DFT results

At the r2SCAN meta-GGA level, the (213) face of Ag6SiO4(SO4) (space group I41/amd) shows a specific surface energy of 0.6 J/m2.
At the DFT (PBEsol) level, the (021) face of Zr3SnO8 (space group P2) shows a specific surface energy of 1.4 J/m2.